Computed values

r²SCAN+rVV10 predicts that a shorted capacitor of wurtzite Zn0.67Mg0.33O (0001) between Ta-ended TaC(111) electrodes (8 cation planes thick, ordered alloy with zigzag chains of the rarer cation, rock-salt TaC strained to fit the film, single domain) (remark: not checked against measurements; an interface reacted) has an out-of-plane strain ε_zz in the middle of the film (vs. bulk at the same in-plane lattice constants) of 0.0 %.

r²SCAN+rVV10 predicts that a wurtzite-type ZnO(0001) layer contacted on both sides by grounded CoAl(110) electrodes (8 cation planes thick, CsCl-type CoAl strained to fit the film, single domain) (remark: not checked against measurements; an interface reacted) has an out-of-plane strain ε_zz in the middle of the film (vs. bulk at the same in-plane lattice constants) of 0.4 %.